CdBe2HgTe4 in I-42m by GGA-PBEsol -> m$_e$* 0.26 m_0
O$_6$PVZn in Cm, no. 8 by HSE06+BSE -> electron–hole binding energy of the lowest direct excitonic state 1.559 eV, energy of the first bright exciton 3.157 eV